DFT results

GGA-PBEsol predicts that PtNi3Ge4 in R3 has a mean density of states in a window of roughly ±0.2 eV centred on EF of 0.399 states/eV per atom.
GGA-PBE predicts that Sn2Pb3Ge5 in I-4m2 has a mean density of states in a window of roughly ±0.2 eV centred on EF of 0.152 states/eV per atom, a modulus of rigidity (Hill average) of 21.23 GPa, an E_VRH of 53.86 GPa, an elastic stiffness coefficient c11 of 69.93 GPa, an elastic stiffness coefficient c12 of 17.66 GPa and an elastic stiffness coefficient c13 of 28.86 GPa.
r²SCAN predicts that TiTaAl6 in Cmmm ((001) plane strained biaxially by +1.5%) has a mean density of states in a window of roughly ±0.2 eV centred on EF of 0.268 states/eV per atom.
GGA-PBEsol gives a 2D sheet of YCI (+1.2% in-plane biaxial strain) a mean density of states in a window of roughly ±0.2 eV centred on EF of 0.291 states/eV per atom.